Computed values

Within r2SCAN with semicore states, an In atom (bonded to 6 O at 2.16 to 2.29 Å) in amorphous multicomponent oxide with In, Ga and Zn cations in a mole ratio of 2:1:2 (defect-free quenched configuration #3) (remark: such values missed their lab check, which had only other elements; a learned potential made the glass) is found to have a ¹¹⁵In NMR quadrupolar coupling parameter C_Q of 150 MHz.

An In atom (bonded to 5 O; 2.83 Å from the defect) at interstitial H (charge -1; as H on metal; nearest metals Zn at 1.7 Å, In at 2.0 Å, Zn at 2.7 Å, In at 2.8 Å and In at 3.2 Å) in amorphous InZnO_x (In/Zn = 2/1) was studied in HSE06 on r2SCAN geometries (remark: such values missed their lab check, which had only other elements; a learned potential made the glass; usually not the lowest form at this charge; the sign means little, as η is near 1), where its ¹¹⁵In NMR quadrupolar coupling parameter C_Q equals 158 MHz.

Within r2SCAN, an In atom (bonded to 6 O; 3.67 Å from the defect) at interstitial H (charge -1; as H on metal; nearest metals In at 1.9 Å, Zn at 2.1 Å, Ga at 2.1 Å, Zn at 2.3 Å and In at 3.1 Å) in amorphous InGaZnO4 (remark: such values missed their lab check, which had only other elements; a learned potential made the glass; usually not the lowest form at this charge) is found to have a ¹¹⁵In NMR quadrupolar coupling parameter C_Q of -236 MHz and a quadrupolar asymmetry parameter ηQ of 0.75.

An In atom (bonded to 5 O; 3.89 Å from the defect) at an O vacancy holding two H (charge 0; as two H on metals; the missing O was bonded to 3 In and 1 Zn; nearest metals In at 2.0 Å, In at 2.5 Å, Zn at 2.5 Å, In at 2.7 Å and In at 2.8 Å) in amorphous multicomponent oxide with In, Ga and Zn cations in a mole ratio of 5:1:3 was studied in LAK on r2SCAN geometries (remark: such values missed their lab check, which had only other elements; a learned potential made the glass; includes a lasting rearrangement of the glass), where its ¹¹⁵In NMR quadrupolar coupling parameter C_Q equals 234 MHz.

Within HSE06 on r2SCAN geometries, an In atom (bonded to 6 O at 2.09 to 2.35 Å) in amorphous multicomponent oxide with In, Ga and Zn cations in a mole ratio of 4:1:1 (defect-free quenched configuration #3) (remark: such values missed their lab check, which had only other elements; a learned potential made the glass) is found to have a ¹¹⁵In NMR quadrupolar coupling parameter C_Q of -269 MHz.

An In atom (neighbours O at 2.10, 2.10, 2.12, 2.17 and 2.21 Å; nearest metal In at 3.17 Å; 2.52 Å from the defect) at an O vacancy (charge +2; the missing O was bonded to 3 In and 1 Ga; nearest metals Ga at 1.9 Å, In at 2.3 Å, In at 2.5 Å, In at 2.5 Å and In at 3.4 Å) in amorphous InGaO_x (In/Ga = 3/1) was studied in HSE06 on r2SCAN geometries (remark: such values missed their lab check, which had only other elements; a learned potential made the glass; includes a lasting rearrangement of the glass), where its ¹¹⁵In NMR quadrupolar coupling parameter C_Q equals 320 MHz and its quadrupolar asymmetry parameter ηQ equals 0.47.

An In atom (bonded to 5 O; 2.73 Å from the defect) at interstitial H (charge +1; as a hydroxyl; nearest metals Zn at 2.5 Å, Zn at 2.6 Å, Ga at 2.7 Å, In at 2.7 Å and In at 2.9 Å) in amorphous In-Ga-Zn oxide (In:Ga:Zn = 2:2:1) was studied in r2SCAN (remark: such values missed their lab check, which had only other elements; a learned potential made the glass), where its ¹¹⁵In NMR quadrupolar coupling parameter C_Q equals 220 MHz and its quadrupolar asymmetry parameter ηQ equals 0.81.

Within LAK on r2SCAN geometries, an In atom (bonded to 5 O; to 6 O without the defect; 3.83 Å from the defect) at interstitial H (charge -1; as a hydroxyl; nearest metals Ga at 2.3 Å, In at 2.5 Å, Ga at 2.6 Å, In at 2.8 Å and Ga at 2.9 Å) in amorphous multicomponent oxide with In, Ga and Zn cations in a mole ratio of 1:2:1 (remark: such values missed their lab check, which had only other elements; a learned potential made the glass; it may ionize in a larger cell; metals trap two of the electrons, and in HSE06 such forms are almost never as stable as charge +1; includes a lasting rearrangement of the glass) is found to have a ¹¹⁵In NMR quadrupolar coupling parameter C_Q of 179 MHz.

An In atom (bonded to 5 O; to 6 O without the defect; 2.23 Å from the defect) at an O vacancy holding one H (charge +1; as H on metal; the missing O was bonded to 1 In and 2 Ga; nearest metals Ga at 1.8 Å, In at 2.2 Å, Ga at 2.3 Å, Ga at 3.4 Å and Ga at 3.7 Å) in amorphous InGaO_x (In/Ga = 1/5) was studied in HSE06 on r2SCAN geometries (remark: such values missed their lab check, which had only other elements; a learned potential made the glass), where its ¹¹⁵In NMR quadrupolar coupling parameter C_Q equals 366 MHz.

An In atom (bonded to 5 O at 2.02 to 2.21 Å) in amorphous In-Ga-Zn oxide (In:Ga:Zn = 3:1:2) (defect-free, quenched sample 5) was studied in LAK on r2SCAN geometries (remark: such values missed their lab check, which had only other elements; a learned potential made the glass), where its ¹¹⁵In NMR quadrupolar coupling parameter C_Q equals 143 MHz.

An In atom (bonded to 6 O; 3.78 Å from the defect) at interstitial H (charge -1; as H on metal; nearest metals In at 1.8 Å, Ga at 1.8 Å, In at 3.1 Å, Ga at 3.1 Å and In at 3.4 Å) in amorphous multicomponent oxide with In, Ga and Zn cations in a mole ratio of 3:1:1 was studied in HSE06 on r2SCAN geometries (remark: such values missed their lab check, which had only other elements; a learned potential made the glass; usually not the lowest form at this charge), where its ¹¹⁵In NMR quadrupolar coupling parameter C_Q equals -195 MHz.

An In atom (bonded to 6 O; 3.60 Å from the defect) at an O vacancy holding one H (charge +1; as H on metal; the missing O was bonded to 3 In; nearest metals In at 1.9 Å, In at 2.2 Å, In at 2.8 Å, In at 3.3 Å and In at 3.6 Å) in amorphous In-Ga-Zn oxide (In:Ga:Zn = 10:1:1) was studied in LAK on r2SCAN geometries (remark: such values missed their lab check, which had only other elements; a learned potential made the glass), where its ¹¹⁵In NMR quadrupolar coupling parameter C_Q equals 206 MHz.

Within HSE06 on r2SCAN geometries, an In atom (bonded to 6 O; 3.63 Å from the defect) at interstitial H (charge +1; as a hydroxyl; nearest metals Ga at 2.4 Å, In at 2.4 Å, Ga at 2.6 Å, Ga at 2.6 Å and In at 2.8 Å) in amorphous InGaO_x (In/Ga = 2/1) (remark: such values missed their lab check, which had only other elements; a learned potential made the glass; includes a lasting rearrangement of the glass) is found to have a ¹¹⁵In NMR quadrupolar coupling parameter C_Q of 205 MHz.

Within HSE06 on r2SCAN geometries, an In atom (bonded to 5 O; 2.60 Å from the defect) at interstitial H (charge -1; as a hydroxyl; nearest metals In at 2.6 Å, Zn at 2.6 Å, In at 2.7 Å, Zn at 2.7 Å and In at 2.8 Å) in amorphous multicomponent oxide with In, Ga and Zn cations in a mole ratio of 5:1:6 (remark: such values missed their lab check, which had only other elements; a learned potential made the glass; the structure isn't a minimum in HSE06; it may ionize in a larger cell; metals trap two of the electrons, and in HSE06 such forms are almost never as stable as charge +1; the sign means little, as η is near 1) is found to have a ¹¹⁵In NMR quadrupolar coupling parameter C_Q of 292 MHz.

Within LAK on r2SCAN geometries, an In atom (bonded to 6 O; 3.78 Å from the defect) at an O vacancy holding two H (charge 0; as two H on metals; the missing O was bonded to 4 In; nearest metals In at 2.1 Å, In at 2.4 Å, In at 2.7 Å, In at 2.8 Å and In at 3.5 Å) in amorphous In2O3 (remark: such values missed their lab check, which had only other elements; a learned potential made the glass; includes a lasting rearrangement of the glass) is found to have a ¹¹⁵In NMR quadrupolar coupling parameter C_Q of 161 MHz.

Within HSE06 on r2SCAN geometries, an In atom (bonded to 5 O at 2.04 to 2.17 Å) in amorphous multicomponent oxide with In, Ga and Zn cations in a mole ratio of 2:1:1 (defect-free quenched configuration #2) (remark: such values missed their lab check, which had only other elements; a learned potential made the glass) is found to have a ¹¹⁵In NMR quadrupolar coupling parameter C_Q of 235 MHz.

An In atom (bonded to 6 O at 2.06 to 2.58 Å) in amorphous In-Zn oxide (In:Zn = 1:1) (defect-free, quenched sample 3) was studied in HSE06 on r2SCAN geometries (remark: such values missed their lab check, which had only other elements; a learned potential made the glass; the sign means little, as η is near 1), where its ¹¹⁵In NMR quadrupolar coupling parameter C_Q equals 279 MHz.

An In atom (bonded to 6 O; 2.80 Å from the defect) at interstitial H (charge -1; as a hydroxyl; nearest metals In at 2.5 Å, Zn at 2.7 Å, In at 2.8 Å, In at 2.8 Å and In at 3.1 Å) in amorphous In-Ga-Zn oxide (In:Ga:Zn = 2:1:3) was studied in HSE06 on r2SCAN geometries (remark: such values missed their lab check, which had only other elements; a learned potential made the glass; it may ionize in a larger cell; metals trap two of the electrons, and in HSE06 such forms are almost never as stable as charge +1; includes a lasting rearrangement of the glass), where its ¹¹⁵In NMR quadrupolar coupling parameter C_Q equals 228 MHz.

An In atom (bonded to 4 O; to 6 O without the defect; 2.49 Å from the defect) at an O vacancy holding one H (charge +1; as H on metal; the missing O was bonded to 4 In; nearest metals In at 1.9 Å, In at 2.2 Å, In at 2.5 Å, Zn at 2.9 Å and In at 2.9 Å) in amorphous InZnO_x (In/Zn = 1/2) was studied in r2SCAN (remark: such values missed their lab check, which had only other elements; a learned potential made the glass), where its ¹¹⁵In NMR quadrupolar coupling parameter C_Q equals -246 MHz and its quadrupolar asymmetry parameter ηQ equals 0.16.

Within LAK on r2SCAN geometries, an In atom (bonded to 5 O at 2.07 to 2.24 Å) in amorphous InZnO_x (In/Zn = 5/1) (defect-free quenched configuration #2) (remark: such values missed their lab check, which had only other elements; a learned potential made the glass) is found to have a ¹¹⁵In NMR quadrupolar coupling parameter C_Q of 375 MHz.